Calculated properties

formula	symmetry	case	theory	result
Ag2GeTe3	Cc	-	DFT (r2SCAN)	density 5.94 g/cm³; cohesive energy 2.83 eV/atom
Cu₂Li₅Ge₂	P3̄m1	(0001)-oriented surface	DFT (r2SCAN)	work function 2.71 eV
Nb4As3Se	P-6m2	-	DFT-PBEsol	volume 17.2 Å³ per atom
Th₆Rb₁₂Se₁₉	Cm	-	the Bethe-Salpeter equation (on r2SCAN's bands)	binding energy of the lowest singlet exciton by the Bethe-Salpeter equation 1.111 eV; separation of the lowest singlet from the first that isn't dark 0.000 meV; height of the lowest singlet exciton above the lowest triplet 406.0 meV
GeWO₄	Cmmm	-	r2SCAN+U	net moment 0.00 μB per atom
AlOsP	Aea2	-	r2SCAN+rVV10	energy of formation -0.45 eV per atom
TaTiN₂	P6₃/mmc	-	r2SCAN+rVV10	volume 10.0 Å³ per atom
Co₄Mn	R3̄m	(112̄0)-oriented surface	DFT (r2SCAN)	surface energy 2.35 J/m²
MnCoBi₂O₆	P2₁/c	-	r2SCAN+U, without spin-orbit coupling, over all directions	mean electron mass 0.73 electron masses
Be4SiP4	P-43m	-	DFT (r2SCAN)	density 2.37 g/cm³; energy above competing phases 133 meV/atom; cohesive energy 3.96 eV/atom; states at Fermi level 0.04 per eV per atom
CuGaTeSe	Cc	(010) surface	r2SCAN+rVV10	ionization potential 5.09 eV
NaCa3Gd4Ti3Ta4NbO28	P1	-	DFT (r2SCAN)	energy of formation -3.39 eV per atom